{"formula": "amorphous SiO2 with 4.1 OH per nm²", "case": "reaction O-H* + Ru(EtCp)2 → O-Ru(EtCp)* + EtCpH (Ru(EtCp)2 = bis(ethylcyclopentadienyl)ruthenium) at a full inhibitor layer of dichlorodimethylsilane (bound by SiMe2Cl2 + H* → SiC2H6Cl* + HCl; 2.8 per nm²), less one molecule per cell,, 1.45 nm² cell, gas at 10 Pa", "xc": "transition-state theory on optB88-vdW//r2SCAN+rVV10", "remark": "not checked against measurements; one patch of a glass that a learned potential made; the slab has a lower form; with estimated vibrations", "log10 k in s⁻¹ for the product desorption step at 250 °C": 13.0}